Simulation summary

## an adlayer of atomic P on Al/Ir-terminated IrAl(110), 1.02 nm² cell
rev-vdW-DF2 results
WF at 13.7 per nm²: 4.64 eV
mean atoms-in-molecules (Bader) net charge per adsorbate at 13.7 per square nanometre: -0.17 e
WF at 15.6 per nm²: 4.75 eV
mean atoms-in-molecules (Bader) net charge per adsorbate at 15.6 per square nanometre: -0.14 e

## oxygen adatom layer on the silicon-terminated (111) surface of TiSi<sub>2</sub> in the C54 structure, slab area 1.36 × 10⁻¹⁴ cm² per cell
rev-vdW-DF2 results
remark: the surface itself rearranges; may be far too high, as forms that rebuild the surface were set aside
WF at 17.6 per nm²: 5.03 eV
mean atoms-in-molecules (Bader) net charge per adsorbate at 17.6 per square nanometre: -1.57 e

## coherently strained Ru on Pd(100), film thickness of 3 monolayers
r²SCAN+rVV10 results
remark: the slab's magnetism may be an artefact
electron work function: 4.75 eV
nearest-neighbor distance from the first layer to substrate Pd: 2.71 Å
QTAIM (Bader) charge per atom of the first layer: 0.11 e
abs(m<sub>s</sub>) per atom in the topmost layer, Hirshfeld partitioning: 1.25 μ_B
top-layer d-band center, ε<sub>d</sub> − E<sub>F</sub>: -1.42 eV

## clean Cu(110) surface, inhibitor layer of butanethiol (bound by BuSH → C4H9S* + ½ H2), supercell area 1.08 nm², surface density 0.9 molecules per nm²
r²SCAN+rVV10 results
electron work function: 4.06 eV

## ruthenium aluminide (RuAl) (Pm-3m, cubic), unsupported 2.95-nm-thick nanosheet with (110) faces, made, 14 atomic layers thick, top surface covered by an ordered hydrogen overlayer at 7.9 atoms nm⁻²
r²SCAN results
remark: this method missed its lab check on elements' work functions
WF (avg. of top and bottom faces): 4.86 eV

## one Pt adatom on unsupported graphene with a tri-vacancy, adsorption geometry, 69-atom sheet under periodic boundary conditions
r²SCAN+rVV10 results
WF, atom side: 4.53 eV

## F-covered Ir(111) at a coverage of 5.2 F atoms/nm², starting from the clean surface, periodic surface cell, 0.76 nm² in area
RPBE//r²SCAN+rVV10 results
remark: r2SCAN+rVV10 missed its lab check on level shifts
WF: 6.75 eV
work function shift with respect to the unmodified surface: 1.39 eV

## an adlayer of CH3 on Mo(321), 1.11 nm² cell
rev-vdW-DF2 results
remark: the surface itself rearranges
WF at 12.6 per nm²: 4.09 eV
mean atoms-in-molecules (Bader) net charge per adsorbate at 12.6 per square nanometre: -0.48 e
WF at 13.5 per nm²: 3.95 eV
mean atoms-in-molecules (Bader) net charge per adsorbate at 13.5 per square nanometre: -0.48 e

## Br-covered Ag(100) at a coverage of 9.0 Br atoms/nm², starting from the clean surface, periodic surface cell, 1.33 nm² in area
r²SCAN+rVV10 results
remark: a rebuilt layer, which a real surface needn't reach; this method missed its lab check on level shifts
WF: 6.15 eV
work function shift with respect to the unmodified surface: 1.87 eV

## an adlayer of atomic N on Ni(111), 0.85 nm² cell
rev-vdW-DF2 results
remark: at best metastable in rev-vdW-DF2; lies above a mixture of thinner and denser layers in rev-vdW-DF2
WF at 16.5 per nm²: 7.35 eV
mean atoms-in-molecules (Bader) net charge per adsorbate at 16.5 per square nanometre: -0.54 e

## layer of adsorbed (CH<sub>3</sub>)<sub>3</sub>CN on silicon-terminated Mo<sub>5</sub>Si<sub>3</sub> (110), slab area 1.01 × 10⁻¹⁴ cm² per cell
rev-vdW-DF2 results
remark: the surface itself rearranges; at best metastable in rev-vdW-DF2; a forced packing, past saturation
WF at 6.0 per nm²: 3.98 eV
mean atoms-in-molecules (Bader) net charge per adsorbate at 6.0 per square nanometre: -1.18 e

## Rh (Fm-3m), free-standing 0.67 nm thick (110) film, 5 atomic layers, with 9.8 F atoms/nm² adsorbed in an ordered layer on the top face
PBEsol on rescaled r²SCAN geometries results
remark: this method missed its lab check on elements' work functions
WF (avg. of top and bottom faces): 5.83 eV

## adsorbed PF<sub>3</sub> on the Ru/Si-terminated (110) surface of CsCl-type RuSi, slab area 0.97 × 10⁻¹⁴ cm² per cell
rev-vdW-DF2 results
remark: at best metastable in rev-vdW-DF2; a forced packing, past saturation
WF at 7.2 per nm²: 5.39 eV
mean atoms-in-molecules (Bader) net charge per adsorbate at 7.2 per square nanometre: -0.05 e

## adsorbed layer of C<sub>2</sub>H<sub>4</sub> on Si-terminated MnP-type RhSi(011), indexed with b < a < c, slab area 1.58 × 10⁻¹⁴ cm² per cell
rev-vdW-DF2 results
remark: lies above a mixture of thinner and denser layers in rev-vdW-DF2
WF at 1.9 per nm²: 4.49 eV
mean atoms-in-molecules (Bader) net charge per adsorbate at 1.9 per square nanometre: -1.01 e
WF at 2.5 per nm²: 4.38 eV
mean atoms-in-molecules (Bader) net charge per adsorbate at 2.5 per square nanometre: -0.81 e
WF at 3.8 per nm²: 4.25 eV
mean atoms-in-molecules (Bader) net charge per adsorbate at 3.8 per square nanometre: -0.71 e

## TaP (I41md), free-standing 0.57 nm thick (001) film, 4 atomic layers, unlike faces with the top one Ta-terminated
RPBE on rescaled r²SCAN geometries results
remark: this method missed its lab check on elements' work functions
WF (avg. of top and bottom faces): 4.60 eV

## pseudomorphic Nb on Mo(110), 2 monolayers
r²SCAN+rVV10 results
electron work function: 4.83 eV
nearest-neighbor distance from the first layer to substrate Mo: 2.80 Å
QTAIM (Bader) charge per atom of the first layer: 0.27 e
abs(m<sub>s</sub>) per atom in the topmost layer, Hirshfeld partitioning: 0.00 μ_B
top-layer d-band center, ε<sub>d</sub> − E<sub>F</sub>: 0.99 eV